AgHf2Sb3 (space group P-4m2) by r2SCAN -> density of electronic states g(E) within roughly 0.4 eV on either side of the Fermi level 0.427 states/eV per atom
Sr2ZrSnO6 (space group C2/m) by optB86b-vdW (remark: doubtful: it includes the strain energy of another functional's geometry) -> energy of mixing ΔE_mix (reference states: SrSnO3 and SrZrO3, both in space group Imma) -17.35 meV per atom
(10-10)-oriented titanium monoselenide surface (space group P6_3/mmc), thickness t = 5.8 Å by PBEsol -> surface energy σ 0.83 J/m2
yttrium niobate (space group P2/c) by PBE -> calculated smallest valence-to-conduction band gap at the same k-point 3.657 eV; vs experimental value: YNbO4 (C2/c): optical gap 4.1 eV (absorbance spectrum)
HfZrCN (space group P4/mmm), neutral N vacancy, 32-atom cell by PBEsol -> density of electronic states g(E) within roughly 0.4 eV on either side of the Fermi level 0.238 states/eV per atom
Al3AsSb2 (space group P3m1), Se replacing Sb (Se_Sb) (site 3 of 4), 1 out of 12 by HSE06 -> calculated largest Eg near the Fermi energy 1.110 eV, calculated energy of the lowest unoccupied state relative to the highest occupied state 0.000 eV
TaWS2Se2 (space group P3m1) by PBE+D3(BJ) -> density of electronic states g(E) within roughly 0.4 eV on either side of the Fermi level 0.349 states/eV per atom
TaMo7N8 (space group P3m1) by revPBE -> density of electronic states g(E) within roughly 0.4 eV on either side of the Fermi level 0.455 states/eV per atom
GaAl2N3 (space group P3m1), S replacing N (S_N) (site 5 of 6), 1 out of 24 by MACE-MPA-0 (machine-learned potential) -> substitution energy E_sub 2.38 eV
(10-10)-oriented C14 Mg2Y surface (space group P6_3/mmc), thickness t = 10.4 Å by PET-MAD-S 1.6 (machine-learned potential) -> surface energy σ 0.99 J/m2
rock-salt quicklime by WC -> calculated smallest valence-to-conduction band gap at the same k-point 3.951 eV; vs experimental value: smallest direct gap 6.88 eV (NaCl structure, 2 K, at X)
ScNbSi2 (space group Pmn2_1) by PBE -> average volume per atom 16.6 A^3/atom
(11-20)-oriented Cd2SeTe surface (space group R3m), thickness t = 4.5 Å by PBE -> mean nearest-neighbour (NN) spacing 2.655 Å, slab thickness between the outermost nuclei 2.989 Å, minimum nearest-neighbour distance 2.603 Å
Sr2GaSbO6 (space group I4/m), (100) surface, 8.3 Å film by PBEsol -> calculated smallest valence-to-conduction band gap at the same k-point 1.212 eV
(10-10)-oriented InGaO3 II surface, thickness t = 5.8 Å by PBEsol+D3(BJ) (remark: doubtful: it includes the strain energy of another functional's geometry) -> surface energy σ 1.44 J/m2
(110)-oriented antifluorite magnesium plumbide surface, thickness t = 19.6 Å by PBE -> mean nearest-neighbour (NN) spacing 2.971 Å, slab thickness between the outermost nuclei 17.64 Å, minimum nearest-neighbour distance 2.919 Å
(110)-oriented WNi surface (space group P4/mmm), thickness t = 3.7 Å by AM05 -> WF 3.95 eV
(001)-oriented cesium triiodide surface (space group Pnma), thickness t = 5.0 Å by r2SCAN -> mean nearest-neighbour (NN) spacing 3.155 Å, slab thickness between the outermost nuclei 5.030 Å, minimum nearest-neighbour distance 2.850 Å
rutile stannic oxide (space group P4_2/mnm), Al replacing Sn (Al_Sn), 1 out of 8 by SevenNet-0 (machine-learned potential) -> substitution energy E_sub -1.85 eV
(11-20)-oriented lanthanum yttrium oxide surface (space group P-3m1), thickness t = 5.7 Å by HSE06@PBE -> calculated smallest valence-to-conduction band gap at the same k-point 3.936 eV
(11-20)-oriented MgCdTe2 surface (space group P3m1), thickness t = 6.9 Å by HSE06@PBE -> calculated smallest valence-to-conduction band gap at the same k-point 2.917 eV
Ca2SnGe2 (space group P4/mbm), Sb replacing Ge (Sb_Ge), x_Sb = 25% by PBEsol -> density of electronic states g(E) within roughly 0.4 eV on either side of the Fermi level 0.348 states/eV per atom
cubic Laves phase MgZn2, Ti replacing Mg (Ti_Mg), 1 out of 8 by r2SCAN -> a-axis length 7.246 Å, doped-site bond distance d_avg, averaged over the 16 nearest neighbours 2.983 Å, relative change in mean atomic volume -1.129 %
W2SeTe3 (space group P3m1), As substituting for Te (site 1 of 3), 8.33% As by r2SCAN+rVV10 (remark: doubtful: the moment doesn't fit the electron count, so bands are partly filled on this k-mesh) -> net spin magnetization integrated over the cell 0.874 Bohr magnetons, highest spin magnetic moment among all atomic sites 0.136 Bohr magnetons
TiNbCN (space group P3m1) by vdW-DF-cx -> calculated energy band gap 0.00 eV
HgZn3Te4 (space group P3m1) by r2SCAN -> a-axis length 4.387 Å, unit-cell parameter c 14.51 Å
(010)-oriented β-silver aluminum oxide surface, thickness t = 10.3 Å by RPBE (remark: doubtful: it includes the strain energy of another functional's geometry) -> surface energy σ 1.18 J/m2
(010)-oriented CoNiSi2 surface (space group Pmc2_1), thickness t = 11.5 Å by r2SCAN (remark: doubtful: it includes the strain energy of another functional's geometry) -> surface energy σ 3.26 J/m2
(100)-oriented BaBiO2Br surface (space group I4mm), thickness t = 4.1 Å by HSE06 -> ionisation energy 6.27 eV
Ta2SiGe (space group Imm2), Sb substituting for Si, 1 in 8 by PBE -> a-axis length 3.236 Å, cell parameter along the b axis 8.097 Å, unit-cell parameter c 5.153 Å, doped-site bond distance d_avg, averaged over the 12 nearest neighbours 2.962 Å, relative change in mean atomic volume 1.744 %
C49 hafnium disilicide by optB86b-vdW -> density of electronic states g(E) within roughly 0.4 eV on either side of the Fermi level 0.267 states/eV per atom
Ga2TeSe (space group P-3m1), 2D slab, 1 ML by PBE+D4 -> energy of cleavage 0.35 J/m2